Relaxed structures from a DFT study of Er on Al's site in InAl3As4 (P-43m)

They can include metastable forms and reference structures, such as a clean host or a free molecule. Learned potentials proposed many of the starting structures, and made any amorphous part.

A periodic cell (Al17As24ErIn6), relaxed in r2SCAN with forces of up to 0.12 eV/Å left:
48
Lattice="-5.7807 -5.7807 5.7807 -5.7807 5.7807 5.7807 -5.7807 0 -11.5614" pbc="T T T"
As -7.296 -1.502 -10.032
As -10.086 -1.559 -7.23
As -7.442 1.376 -7.177
Al -8.603 -2.913 -5.793
In -5.765 -0.026 -5.759
Al -8.734 2.867 -5.744
As -9.903 -4.397 -4.357
As -7.268 -1.518 -4.248
As -10.08 1.491 -4.233
Er -11.568 -2.859 -2.869
Al -5.773 -2.893 -2.862
Al -2.89 -0.017 -2.879
Al -8.592 0.057 -2.877
Al -11.561 2.896 -2.881
As -7.272 -4.292 -1.495
As -4.275 -1.509 -1.487
As -13.042 1.492 -1.529
As -7.23 1.554 -1.499
As -10.042 4.276 -1.511
As -9.858 -1.39 -1.382
In -11.54 0.022 0.019
In -5.786 -0.005 0.009
Al -8.664 2.897 -0.003
Al -8.593 -2.894 0.056
As -10.025 -4.289 1.5
As -13.033 -1.554 1.468
As -10.048 1.534 1.523
As -4.285 1.492 1.52
As -7.285 4.274 1.508
As -7.266 -1.486 1.561
Al -11.527 -2.891 2.859
Al -5.818 -2.89 2.943
Al -14.378 -0.06 2.885
Al -2.963 -0.063 2.917
Al -8.671 0.024 2.901
Al -5.79 2.89 2.885
As -10.076 -1.489 4.24
As -7.318 -4.288 4.302
As -7.292 1.533 4.28
As -4.289 4.263 4.27
Al -8.749 -2.89 5.747
In -11.551 -0.008 5.793
In -5.795 0.019 5.777
Al -8.676 2.896 5.806
In -5.791 5.76 5.777
As -7.478 -1.387 7.18
As -10.111 1.554 7.302
Al -8.749 0.056 8.675

A periodic cell (Al17As24ErIn6, charge +2, atomic moments summing to 1.1 μB), relaxed in r2SCAN with forces of up to 0.12 eV/Å left:
48
Lattice="-5.7807 -5.7807 5.7807 -5.7807 5.7807 5.7807 -5.7807 0 -11.5614" pbc="T T T"
As -7.435 1.502 -7.304
Al -8.661 -2.883 -5.841
Al -8.75 2.875 -5.789
In -6.012 -0.108 -5.685
In -11.552 -0.028 -5.736
As -9.961 -4.404 -4.478
As -10.104 1.544 -4.25
As -7.397 -1.569 -4.178
Al -2.931 0.002 -2.951
Al -5.799 -2.891 -2.863
Al -8.631 0.139 -2.894
Al -11.596 2.963 -2.925
Er -10.572 -3.866 -1.879
As -13.052 1.545 -1.551
As -7.35 -4.277 -1.51
As -4.305 -1.476 -1.524
As -7.26 1.614 -1.529
As -10.103 4.409 -1.548
As -9.873 -1.291 -1.385
In -0.109 -0.031 -0.057
In -11.588 0.066 -0.02
In -5.797 0.056 -0.036
Al -8.7 2.969 -0.041
Al -8.503 -2.745 0.117
As -10.076 -4.251 1.361
As -12.997 -1.574 1.402
As -1.575 -1.483 1.496
As -4.313 1.513 1.508
As -10.057 1.565 1.501
As -7.316 4.274 1.504
As -7.202 -1.405 1.601
Al -14.324 -0.101 2.74
Al -11.505 -2.87 2.853
Al -5.786 -2.915 2.927
Al -2.974 -0.016 2.88
Al -8.685 0.056 2.918
Al -5.818 2.879 2.891
As -7.362 -4.266 4.24
As -10.065 -1.472 4.254
As -4.308 -1.519 4.285
As -7.298 1.513 4.322
As -4.307 4.266 4.254
Al -8.73 -2.899 5.778
In -11.594 -0.02 5.783
Al -8.713 2.902 5.776
As -7.385 -1.473 7.268
As -10.103 1.517 7.266
Al -8.729 0.036 8.688

A periodic cell (Al17As24ErIn6, charge +4), relaxed in r2SCAN with forces of up to 0.22 eV/Å left:
48
Lattice="-5.7807 -5.7807 5.7807 -5.7807 5.7807 5.7807 -5.7807 0 -11.5614" pbc="T T T"
As -9.921 4.182 -7.295
As -7.574 1.2 -7.033
In -5.698 -0.026 -5.778
Al -8.857 -2.62 -5.623
Al -8.897 2.609 -5.54
As -7.177 -1.522 -4.262
As -13.049 4.221 -4.232
As -10.238 1.351 -4.065
As -10.819 -2.882 -3.675
Al -2.828 -0.084 -2.94
Al -8.485 0.052 -2.93
Al -11.667 2.833 -2.759
Er -12.697 -2.056 -1.69
As -9.88 -1.527 -1.655
As -4.225 -1.536 -1.549
As -7.171 1.546 -1.541
As -10.054 4.197 -1.505
As -13.241 1.512 -1.33
Al -8.597 -3.018 -0.076
In -5.716 -0.021 -0.07
In -11.441 0.19 0.043
Al -8.551 2.883 -0.023
As -12.921 -1.674 1.342
As -7.239 -1.555 1.373
As -7.183 4.283 1.45
As -9.944 -4.343 1.452
As -9.887 1.504 1.516
As -4.22 1.463 1.452
Al -11.383 -2.968 2.849
Al -5.792 -2.96 2.783
Al -8.542 -0.078 2.842
Al -5.714 2.856 2.785
Al -2.95 -0.072 2.85
Al -11.473 2.848 2.852
Al -14.109 -0.429 3.065
As -13.027 1.43 4.13
As -7.234 -4.319 4.224
As -4.347 -1.564 4.166
As -9.933 -1.541 4.226
As -7.243 1.546 4.175
In -5.705 0.096 5.593
In -5.922 5.536 5.596
Al -8.628 -2.981 5.737
In -11.489 -0.065 5.674
Al -8.613 2.881 5.71
As -7.137 -1.488 7.105
As -10.035 1.495 7.162
Al -8.716 0.111 8.616

A periodic cell (Al17As24ErIn6, charge +4, atomic moments summing to 1.1 μB), relaxed in r2SCAN with forces of up to 0.16 eV/Å left:
48
Lattice="-5.7807 -5.7807 5.7807 -5.7807 5.7807 5.7807 -5.7807 0 -11.5614" pbc="T T T"
As -7.435 1.257 -7.172
In -11.584 -5.712 -5.755
Al -8.75 -2.771 -5.796
In -5.721 -0.074 -5.761
Al -8.846 2.687 -5.62
As -7.281 -1.586 -4.258
As -12.999 4.254 -4.272
As -10.156 1.353 -4.148
As -11.038 -3.215 -3.956
Al -2.842 -0.105 -2.939
Al -8.553 0.005 -2.873
Al -11.6 2.832 -2.852
Er -12.593 -1.934 -1.766
As -7.277 -4.318 -1.583
As -9.895 -1.488 -1.481
As -4.239 -1.531 -1.521
As -7.195 1.513 -1.537
As -10.054 4.178 -1.501
As -15.743 -1.496 -1.443
As -13.108 1.438 -1.418
Al -8.616 -2.977 0.008
In -5.731 -0.023 -0.035
Al -8.554 2.86 -0.011
In -11.361 0.169 0.128
As -12.953 -1.62 1.348
As -7.229 -1.548 1.44
As -9.983 -4.365 1.476
As -4.232 1.495 1.464
As -7.192 4.253 1.47
As -9.882 1.562 1.596
Al -11.45 -2.973 2.834
Al -5.779 -2.957 2.804
Al -2.921 -0.066 2.801
Al -5.699 2.892 2.85
Al -8.553 -0.063 2.878
Al -11.505 2.859 2.895
Al -14.118 -0.394 3.106
As -7.256 -4.335 4.181
As -4.303 -1.565 4.167
As -10.007 -1.533 4.19
As -7.223 1.532 4.207
Al -8.7 -3.003 5.637
In -5.714 0.036 5.633
In -11.505 -0.069 5.708
Al -8.583 2.902 5.709
As -7.192 -1.609 7.026
As -10.027 1.516 7.152
Al -8.773 0.11 8.626

A periodic cell (Al17As24ErIn6, charge -2), relaxed in r2SCAN:
48
Lattice="-5.7807 -5.7807 5.7807 -5.7807 5.7807 5.7807 -5.7807 0 -11.5614" pbc="T T T"
As -7.285 -1.502 -10.054
As -10.078 -1.584 -7.254
As -7.477 1.314 -7.122
Al -8.595 -2.925 -5.791
In -5.713 -0.056 -5.777
Al -8.741 2.862 -5.76
In -11.538 -5.735 -5.738
As -9.887 -4.344 -4.306
As -7.243 -1.52 -4.27
As -10.078 1.486 -4.232
Er -11.714 -2.882 -2.897
Al -8.582 0.021 -2.892
Al -2.879 -0.019 -2.907
Al -11.581 2.873 -2.901
As -10.026 4.26 -1.56
As -7.24 -4.301 -1.498
As -9.848 -1.477 -1.463
As -4.257 -1.515 -1.514
As -13.041 1.477 -1.528
As -7.23 1.534 -1.515
In -11.516 -0.075 -0.062
Al -8.564 -2.881 0.037
In -5.771 -0.016 -0.014
Al -8.657 2.902 -0.025
As -13.036 -1.563 1.447
As -10.012 -4.278 1.483
As -7.254 -1.476 1.549
As -10.063 1.503 1.462
As -4.274 1.49 1.505
As -7.281 4.274 1.482
Al -11.535 -2.887 2.846
Al -5.818 -2.907 2.923
Al -14.345 -0.06 2.868
Al -2.949 -0.066 2.9
Al -8.681 0.025 2.867
Al -11.537 2.88 2.893
Al -5.78 2.886 2.874
As -10.067 -1.509 4.212
As -7.306 -4.3 4.289
As -7.296 1.526 4.252
As -4.289 4.28 4.27
Al -8.72 -2.913 5.735
In -5.761 0.036 5.742
In -11.518 -0.024 5.773
Al -8.657 2.881 5.79
As -7.505 -1.323 7.108
As -10.107 1.564 7.284
Al -8.74 0.075 8.663

A periodic cell (Al17As24ErIn6, charge -1, atomic moments summing to 0.3 μB), relaxed in r2SCAN:
48
Lattice="-5.7807 -5.7807 5.7807 -5.7807 5.7807 5.7807 -5.7807 0 -11.5614" pbc="T T T"
In -5.783 -0.004 -11.541
As -7.298 -1.502 -10.031
As -10.085 -1.57 -7.231
As -7.459 1.372 -7.177
Al -8.599 -2.914 -5.787
In -11.565 0.004 -5.767
In -5.763 -0.022 -5.768
Al -8.737 2.87 -5.754
As -9.888 -4.382 -4.338
As -7.268 -1.513 -4.249
As -10.078 1.497 -4.231
Er -11.585 -2.863 -2.87
Al -5.777 -2.892 -2.86
Al -2.891 -0.014 -2.881
Al -8.59 0.059 -2.877
Al -11.565 2.892 -2.882
As -7.275 -4.29 -1.49
As -4.271 -1.508 -1.487
As -13.041 1.491 -1.527
As -7.233 1.559 -1.495
As -10.041 4.276 -1.519
As -9.846 -1.403 -1.4
In -11.541 -0.008 0
In -5.789 -0.006 0.009
Al -8.67 2.901 -0.003
Al -8.59 -2.888 0.059
As -10.026 -4.285 1.501
As -13.035 -1.566 1.467
As -10.062 1.528 1.512
As -4.283 1.493 1.515
As -7.29 4.274 1.509
As -7.266 -1.479 1.568
Al -11.527 -2.89 2.866
Al -5.818 -2.894 2.939
Al -14.367 -0.065 2.885
Al -2.969 -0.066 2.915
Al -8.673 0.036 2.9
Al -5.785 2.887 2.885
As -10.075 -1.483 4.235
As -7.315 -4.291 4.301
As -7.282 1.524 4.286
As -4.293 4.274 4.27
Al -8.745 -2.894 5.743
In -11.549 -0.01 5.794
Al -8.668 2.893 5.804
As -7.493 -1.387 7.184
As -10.112 1.561 7.296
Al -8.748 0.066 8.676

A periodic cell (Al17As24ErIn6, charge +1, atomic moments summing to 0.5 μB), relaxed in r2SCAN with forces of up to 0.10 eV/Å left:
48
Lattice="-5.7807 -5.7807 5.7807 -5.7807 5.7807 5.7807 -5.7807 0 -11.5614" pbc="T T T"
As -7.443 1.481 -7.294
Al -8.66 -2.913 -5.833
Al -8.743 2.875 -5.794
In -5.998 -0.112 -5.687
In -11.539 -0.02 -5.743
As -9.997 -4.372 -4.453
As -7.392 -1.573 -4.18
As -10.088 1.542 -4.248
Al -5.794 -2.888 -2.857
Al -2.927 0.015 -2.948
Al -8.638 0.118 -2.875
Al -11.59 2.945 -2.914
Er -10.589 -3.845 -1.901
As -7.367 -4.266 -1.515
As -4.3 -1.476 -1.521
As -13.048 1.531 -1.545
As -7.259 1.605 -1.518
As -10.094 4.399 -1.549
As -9.926 -1.308 -1.42
In -5.795 0.046 -0.032
In -11.563 0.079 0.005
Al -8.702 2.964 -0.027
Al -8.538 -2.698 0.098
As -10.073 -4.254 1.368
As -12.989 -1.578 1.403
As -1.561 -1.487 1.499
As -4.308 1.507 1.504
As -10.063 1.57 1.512
As -7.311 4.281 1.503
As -7.205 -1.41 1.604
Al -14.348 -0.088 2.695
Al -11.511 -2.879 2.851
Al -5.789 -2.91 2.932
Al -2.971 -0.029 2.881
Al -8.683 0.066 2.916
Al -5.802 2.884 2.885
As -10.068 -1.468 4.25
As -7.351 -4.275 4.252
As -4.298 -1.53 4.293
As -7.288 1.518 4.318
As -4.31 4.266 4.26
In -5.862 5.74 5.724
Al -8.726 -2.902 5.768
In -11.606 -0.006 5.772
Al -8.704 2.906 5.78
As -7.401 -1.447 7.24
As -10.104 1.519 7.267
Al -8.726 0.029 8.692

A periodic cell (Al17As24ErIn6, charge +3, atomic moments summing to 0.6 μB), relaxed in r2SCAN with forces of up to 0.16 eV/Å left:
48
Lattice="-5.7807 -5.7807 5.7807 -5.7807 5.7807 5.7807 -5.7807 0 -11.5614" pbc="T T T"
As -7.47 1.536 -7.343
Al -8.654 -2.888 -5.854
Al -8.768 2.901 -5.785
In -11.548 -0.068 -5.688
In -5.995 -0.116 -5.675
As -9.974 -4.387 -4.483
As -10.093 1.535 -4.25
As -7.407 -1.567 -4.181
Al -2.931 -0.01 -2.951
Al -5.791 -2.895 -2.872
Al -8.625 0.139 -2.882
Al -11.583 2.966 -2.927
Al -14.496 0.033 -2.841
Er -10.529 -3.913 -1.843
As -10.094 4.41 -1.556
As -7.334 -4.285 -1.513
As -4.305 -1.486 -1.519
As -13.029 1.544 -1.542
As -7.251 1.613 -1.523
As -9.881 -1.301 -1.39
In -5.806 0.036 -0.035
In -0.136 -0.021 -0.047
In -11.582 0.058 -0.009
Al -8.686 2.978 -0.041
Al -8.493 -2.75 0.114
As -10.069 -4.248 1.37
As -12.987 -1.584 1.409
As -1.572 -1.491 1.502
As -4.336 1.514 1.499
As -10.041 1.562 1.496
As -7.304 4.261 1.529
As -7.195 -1.416 1.607
Al -14.317 -0.094 2.724
Al -2.992 -0.022 2.844
Al -11.489 -2.873 2.868
Al -5.776 -2.92 2.93
Al -8.67 0.056 2.915
Al -5.81 2.872 2.913
As -7.362 -4.264 4.23
As -10.049 -1.458 4.267
As -4.298 -1.501 4.295
As -4.322 4.293 4.273
As -7.295 1.496 4.35
Al -8.728 -2.929 5.784
In -11.597 -0.029 5.793
Al -8.71 2.896 5.793
As -7.404 -1.504 7.3
As -10.09 1.498 7.272

A periodic cell (Al17As24ErIn6, charge +3, atomic moments summing to 1.7 μB), relaxed in r2SCAN with forces of up to 0.17 eV/Å left:
48
Lattice="-5.7807 -5.7807 5.7807 -5.7807 5.7807 5.7807 -5.7807 0 -11.5614" pbc="T T T"
As -7.462 1.501 -7.316
Al -8.667 -2.89 -5.862
Al -8.767 2.903 -5.801
In -11.609 -0.07 -5.692
In -5.979 -0.118 -5.672
As -9.976 -4.403 -4.491
As -10.114 1.539 -4.258
As -7.409 -1.558 -4.2
As -13.064 -1.649 -4.11
Al -2.935 0.006 -2.957
Al -5.794 -2.878 -2.878
Al -8.635 0.136 -2.898
Al -11.604 2.973 -2.936
Er -10.527 -3.899 -1.854
As -13.049 1.545 -1.564
As -10.101 4.407 -1.564
As -7.338 -4.271 -1.522
As -4.317 -1.457 -1.527
As -7.263 1.632 -1.53
As -9.883 -1.287 -1.384
In -0.144 -0.017 -0.066
In -11.592 0.079 -0.018
In -5.804 0.067 -0.046
Al -8.704 2.982 -0.042
Al -8.49 -2.742 0.115
As -10.073 -4.234 1.366
As -12.994 -1.58 1.393
As -1.591 -1.484 1.485
As -10.062 1.572 1.488
As -4.323 1.551 1.506
As -7.315 4.272 1.515
As -7.192 -1.396 1.599
Al -14.318 -0.104 2.729
Al -11.492 -2.857 2.858
Al -5.769 -2.92 2.911
Al -3.004 -0.02 2.85
Al -8.686 0.07 2.902
Al -5.838 2.875 2.916
As -7.367 -4.245 4.215
As -4.32 4.291 4.246
As -10.046 -1.456 4.26
As -4.33 -1.506 4.301
As -7.312 1.492 4.347
Al -8.686 -2.867 5.789
In -11.595 -0.032 5.788
Al -8.731 2.907 5.768
As -10.087 1.5 7.258
Al -8.691 0.009 8.659

A periodic cell (Al35As48ErIn12), relaxed in r2SCAN:
96
Lattice="5.7807 11.5614 5.7807 5.7807 5.7807 -11.5614 -5.7807 11.5614 -5.7807" pbc="T T T"
Al 0.002 14.452 -14.448
As 4.249 13.077 -13.078
As 1.503 15.849 -13.067
In -0.003 11.569 -11.567
Al 2.886 14.458 -11.562
In -0.012 17.329 -11.536
Al 2.948 20.24 -11.518
As 4.118 10.17 -10.171
As 1.481 13.102 -10.068
As 4.286 15.833 -10.065
As 1.516 18.849 -10.057
As -1.521 15.827 -10.043
As 4.31 21.624 -10.031
Er 5.785 8.654 -8.659
Al -2.875 11.556 -8.679
Al 2.831 11.596 -8.681
Al 5.784 14.444 -8.673
Al 0.003 14.468 -8.683
Al 2.897 17.33 -8.677
Al 0.002 20.227 -8.674
Al 5.784 20.223 -8.672
Al 2.893 23.114 -8.665
As 1.498 10.051 -7.283
As -1.472 13.068 -7.328
As 4.266 13.063 -7.299
As 1.509 15.836 -7.291
As 7.282 15.829 -7.282
As 4.272 18.844 -7.299
As 10.044 18.85 -7.288
As 1.502 21.614 -7.286
As 7.256 21.618 -7.309
As 4.265 24.638 -7.29
As 4.084 7.159 -7.17
As 7.456 10.183 -7.165
In -0.01 5.787 -5.773
Al -2.882 8.662 -5.779
In -0.001 11.568 -5.784
In 5.786 11.592 -5.759
Al -2.828 14.441 -5.823
Al 2.888 14.443 -5.785
Al 8.678 14.455 -5.775
In 0.012 17.346 -5.785
In 5.772 17.338 -5.784
Al 2.897 20.227 -5.789
Al 8.617 20.236 -5.818
Al 2.826 8.655 -5.728
As -4.097 12.941 -4.393
As -1.463 10.022 -4.287
As 4.278 10.047 -4.287
As 1.514 13.059 -4.272
As 7.295 13.082 -4.252
As -1.488 15.838 -4.281
As 4.273 15.824 -4.283
As 10.06 15.844 -4.271
As 1.524 18.843 -4.281
As 7.28 18.839 -4.275
As 4.282 21.612 -4.288
As 1.475 7.269 -4.226
Al 2.885 5.768 -2.878
Al -0.005 8.657 -2.87
Al -2.826 11.506 -2.896
Al 2.885 11.535 -2.891
Al 0.012 14.447 -2.89
Al 5.754 14.43 -2.884
Al 2.891 17.325 -2.892
Al 8.599 17.275 -2.881
Al -2.819 17.384 -2.88
Al 0.037 20.243 -2.903
Al 5.777 20.226 -2.892
As 1.501 4.265 -1.491
As 4.274 7.284 -1.511
As 1.505 10.04 -1.496
As -1.5 13.068 -1.508
As 4.25 13.052 -1.512
As 1.505 15.833 -1.497
As 7.232 15.794 -1.486
As 4.268 18.842 -1.516
As -1.463 18.896 -1.506
As 1.53 21.612 -1.519
In -0.006 5.811 -0.021
Al 2.9 8.664 0.006
In 0.012 11.564 0
In 5.779 11.566 -0.006
Al 2.888 14.442 0.005
Al 8.661 14.443 0.007
In 0.005 17.35 0
In 0.006 23.104 -0.028
As 1.519 7.278 1.513
As 4.291 10.052 1.503
As 1.515 13.059 1.516
As 7.285 13.059 1.514
As 4.275 15.829 1.506
As 1.511 18.853 1.51
Al 2.896 11.542 2.893
Al 5.78 14.445 2.895
Al 2.884 17.329 2.886

A periodic cell (Al17As24ErIn6), relaxed in HSE06 with forces of up to 0.12 eV/Å left:
48
Lattice="-5.7807 -5.7807 5.7807 -5.7807 5.7807 5.7807 -5.7807 0 -11.5614" pbc="T T T"
As -7.297 -1.504 -10.033
As -10.089 -1.555 -7.235
As -7.454 1.353 -7.148
Al -8.608 -2.911 -5.796
In -5.762 -0.038 -5.752
Al -8.734 2.869 -5.739
As -9.897 -4.416 -4.381
As -7.27 -1.52 -4.247
As -10.081 1.49 -4.233
Er -11.567 -2.866 -2.875
Al -5.772 -2.891 -2.859
Al -2.89 -0.011 -2.88
Al -8.592 0.058 -2.874
Al -11.562 2.894 -2.881
As -7.273 -4.29 -1.493
As -4.274 -1.502 -1.486
As -13.041 1.492 -1.524
As -7.231 1.552 -1.495
As -10.04 4.272 -1.51
As -9.853 -1.371 -1.362
In -11.543 0.026 0.028
In -5.786 -0.006 0.008
Al -8.662 2.897 0.002
Al -8.592 -2.889 0.06
As -10.029 -4.288 1.498
As -13.032 -1.55 1.474
As -10.05 1.534 1.525
As -4.29 1.49 1.515
As -7.283 4.281 1.507
As -7.261 -1.485 1.561
Al -11.528 -2.892 2.861
Al -5.815 -2.895 2.94
Al -14.38 -0.057 2.885
Al -2.964 -0.061 2.915
Al -8.67 0.023 2.901
Al -5.79 2.889 2.881
As -10.077 -1.488 4.241
As -7.313 -4.288 4.305
As -7.293 1.535 4.278
As -4.287 4.259 4.267
Al -8.747 -2.89 5.746
In -11.552 -0.006 5.79
In -5.792 0.027 5.767
Al -8.677 2.897 5.803
In -5.792 5.748 5.771
As -7.482 -1.366 7.158
As -10.108 1.55 7.299
Al -8.745 0.057 8.675

A periodic cell (Al17As24ErIn6, charge -1, net moment 1 μB), relaxed in HSE06 with forces of up to 0.11 eV/Å left:
48
Lattice="-5.7807 -5.7807 5.7807 -5.7807 5.7807 5.7807 -5.7807 0 -11.5614" pbc="T T T"
As -7.298 -1.501 -10.033
As -10.088 -1.564 -7.233
As -7.47 1.35 -7.147
Al -8.602 -2.91 -5.79
In -5.76 -0.034 -5.762
In -11.565 5.769 -5.769
Al -8.74 2.872 -5.746
As -9.879 -4.403 -4.362
As -7.266 -1.515 -4.248
As -10.081 1.492 -4.231
Er -11.591 -2.87 -2.874
Al -5.772 -2.891 -2.86
Al -2.89 -0.01 -2.882
Al -8.59 0.057 -2.875
Al -11.566 2.891 -2.882
As -7.269 -4.289 -1.488
As -4.27 -1.504 -1.488
As -13.039 1.491 -1.523
As -7.232 1.555 -1.492
As -10.04 4.273 -1.517
As -9.84 -1.389 -1.379
In -11.54 -0.002 0.007
In -5.787 -0.008 0.006
Al -8.666 2.902 0.001
Al -8.586 -2.888 0.063
As -10.031 -4.285 1.499
As -13.034 -1.559 1.47
As -10.058 1.527 1.513
As -4.289 1.491 1.512
As -7.286 4.28 1.509
As -7.26 -1.478 1.566
Al -11.53 -2.889 2.867
Al -5.816 -2.896 2.938
Al -14.367 -0.063 2.888
Al -2.969 -0.063 2.913
Al -8.673 0.033 2.899
Al -5.788 2.887 2.885
As -10.077 -1.484 4.238
As -7.311 -4.29 4.303
As -7.288 1.528 4.283
As -4.293 4.271 4.271
Al -8.746 -2.895 5.742
In -11.55 -0.008 5.791
In -5.788 0.016 5.781
Al -8.671 2.893 5.804
As -7.501 -1.363 7.158
As -10.111 1.555 7.296
Al -8.746 0.066 8.677

A periodic cell (Al17As24ErIn6, charge +2), relaxed in HSE06 with forces of up to 0.15 eV/Å left:
48
Lattice="-5.7807 -5.7807 5.7807 -5.7807 5.7807 5.7807 -5.7807 0 -11.5614" pbc="T T T"
As -7.453 1.488 -7.297
Al -8.653 -2.884 -5.843
Al -8.762 2.88 -5.79
In -6.024 -0.116 -5.676
In -11.554 -0.012 -5.741
As -9.956 -4.413 -4.487
As -7.404 -1.582 -4.166
As -10.101 1.539 -4.248
Al -2.932 -0.001 -2.958
Al -5.79 -2.894 -2.864
Al -8.62 0.143 -2.892
Al -11.589 2.967 -2.928
Er -10.555 -3.89 -1.852
As -13.046 1.544 -1.559
As -7.343 -4.275 -1.516
As -4.306 -1.472 -1.523
As -7.256 1.618 -1.521
As -10.106 4.41 -1.545
As -9.864 -1.281 -1.373
In -0.115 -0.036 -0.064
In -11.595 0.066 -0.011
In -5.794 0.055 -0.032
Al -8.697 2.979 -0.039
Al -8.495 -2.751 0.123
As -10.08 -4.25 1.362
As -12.998 -1.591 1.402
As -1.572 -1.489 1.496
As -4.312 1.52 1.507
As -10.056 1.567 1.49
As -7.308 4.27 1.51
As -7.199 -1.401 1.608
Al -14.318 -0.108 2.745
Al -11.499 -2.87 2.858
Al -5.783 -2.914 2.925
Al -2.982 -0.026 2.873
Al -8.689 0.063 2.91
Al -5.821 2.876 2.895
As -7.363 -4.264 4.229
As -4.309 4.276 4.244
As -10.061 -1.465 4.255
As -4.313 -1.517 4.295
As -7.305 1.513 4.324
Al -8.73 -2.901 5.769
In -11.601 -0.023 5.781
Al -8.717 2.906 5.777
As -7.405 -1.447 7.241
As -10.108 1.514 7.259
Al -8.73 0.046 8.684

A periodic cell (Al17As24ErIn6, charge +4), relaxed in HSE06:
48
Lattice="-5.7807 -5.7807 5.7807 -5.7807 5.7807 5.7807 -5.7807 0 -11.5614" pbc="T T T"
As -7.582 1.177 -7.016
In -5.688 -0.032 -5.765
Al -8.856 -2.598 -5.619
Al -8.901 2.607 -5.532
As -7.171 -1.528 -4.248
As -13.045 4.221 -4.231
As -10.249 1.346 -4.059
As -10.825 -2.868 -3.665
Al -2.837 -0.08 -2.945
Al -8.483 0.063 -2.933
Al -11.673 2.828 -2.754
Er -12.698 -2.075 -1.699
As -9.897 -1.505 -1.671
As -15.687 -1.607 -1.521
As -4.226 -1.54 -1.547
As -7.17 1.55 -1.54
As -10.058 4.194 -1.505
As -13.251 1.529 -1.314
Al -8.608 -3.002 -0.087
In -5.718 -0.025 -0.072
In -11.452 0.192 0.043
Al -8.557 2.879 -0.024
As -12.923 -1.673 1.334
As -7.238 -1.56 1.371
As -4.219 1.467 1.44
As -9.945 -4.328 1.451
As -9.884 1.496 1.519
As -7.192 4.276 1.453
Al -5.789 -2.967 2.778
Al -8.54 -0.083 2.843
Al -2.952 -0.065 2.84
Al -5.709 2.858 2.78
Al -11.388 -2.959 2.852
Al -11.467 2.833 2.858
Al -14.096 -0.437 3.077
As -13.025 1.429 4.146
As -7.234 -4.323 4.217
As -4.345 -1.565 4.158
As -9.93 -1.544 4.231
As -7.247 1.555 4.165
In -5.699 0.108 5.581
In -5.929 5.509 5.566
Al -8.612 -2.977 5.738
In -11.491 -0.077 5.681
Al -8.613 2.88 5.712
As -7.112 -1.477 7.105
As -10.034 1.487 7.16
Al -8.704 0.123 8.626

A periodic cell (Al17As24ErIn6, charge -2), relaxed in HSE06 with forces of up to 0.11 eV/Å left:
48
Lattice="-5.7807 -5.7807 5.7807 -5.7807 5.7807 5.7807 -5.7807 0 -11.5614" pbc="T T T"
As -10.08 -1.572 -7.254
As -7.474 1.313 -7.112
Al -8.597 -2.925 -5.802
In -5.72 -0.071 -5.765
Al -8.75 2.865 -5.763
In -11.533 -5.733 -5.744
As -9.866 -4.35 -4.307
As -7.256 -1.536 -4.262
As -10.073 1.487 -4.228
Er -11.714 -2.882 -2.903
Al -8.582 0.018 -2.887
Al -2.886 -0.02 -2.916
Al -11.583 2.875 -2.91
As -10.032 4.256 -1.56
As -7.253 -4.287 -1.508
As -9.848 -1.48 -1.46
As -4.247 -1.517 -1.506
As -13.029 1.476 -1.527
As -7.235 1.544 -1.515
Al -8.563 -2.875 0.045
In -11.518 -0.076 -0.049
In -5.774 -0.017 -0.021
Al -8.658 2.912 -0.022
As -10.017 -4.276 1.479
As -13.036 -1.578 1.45
As -1.503 -1.494 1.499
As -10.065 1.511 1.462
As -4.276 1.484 1.498
As -7.273 4.273 1.487
As -7.245 -1.474 1.557
Al -11.527 -2.884 2.853
Al -5.812 -2.91 2.925
Al -14.34 -0.072 2.874
Al -2.945 -0.058 2.898
Al -8.686 0.026 2.862
Al -11.532 2.886 2.898
Al -5.776 2.877 2.871
As -10.059 -1.506 4.222
As -7.298 1.524 4.246
As -7.306 -4.309 4.28
As -4.296 4.282 4.263
Al -8.715 -2.921 5.736
In -5.763 0.049 5.743
In -11.531 -0.021 5.762
Al -8.654 2.872 5.796
As -7.513 -1.315 7.103
As -10.115 1.554 7.279
Al -8.74 0.083 8.667

A periodic cell (Al17As24ErIn6, charge +1, net moment 1 μB), relaxed in HSE06 with forces of up to 0.13 eV/Å left:
48
Lattice="-5.7807 -5.7807 5.7807 -5.7807 5.7807 5.7807 -5.7807 0 -11.5614" pbc="T T T"
As -7.461 1.466 -7.286
Al -8.652 -2.915 -5.834
Al -8.752 2.881 -5.794
In -6 -0.119 -5.681
In -11.536 -0.007 -5.747
As -9.997 -4.38 -4.463
As -7.397 -1.58 -4.172
As -10.082 1.538 -4.246
Al -2.929 0.012 -2.955
Al -5.791 -2.887 -2.855
Al -8.628 0.12 -2.869
Al -11.58 2.947 -2.914
Er -10.578 -3.862 -1.884
As -13.041 1.53 -1.551
As -7.363 -4.264 -1.52
As -4.302 -1.47 -1.519
As -7.254 1.61 -1.513
As -10.091 4.399 -1.547
As -9.923 -1.301 -1.41
In -5.795 0.046 -0.028
In -11.57 0.076 0.014
Al -8.699 2.971 -0.025
Al -8.533 -2.701 0.102
As -10.074 -4.252 1.37
As -12.99 -1.593 1.407
As -1.556 -1.495 1.5
As -4.308 1.511 1.504
As -10.066 1.574 1.504
As -7.303 4.277 1.509
As -7.202 -1.407 1.612
Al -14.345 -0.091 2.695
Al -11.503 -2.876 2.857
Al -5.785 -2.91 2.929
Al -2.976 -0.039 2.873
Al -8.686 0.073 2.909
Al -5.807 2.879 2.887
As -7.351 -4.274 4.242
As -4.314 4.272 4.248
As -10.062 -1.46 4.254
As -4.3 -1.529 4.3
As -7.294 1.517 4.322
In -5.867 5.736 5.718
Al -8.727 -2.906 5.761
In -11.612 -0.007 5.771
Al -8.708 2.911 5.78
As -7.42 -1.427 7.216
As -10.106 1.516 7.262
Al -8.727 0.038 8.689
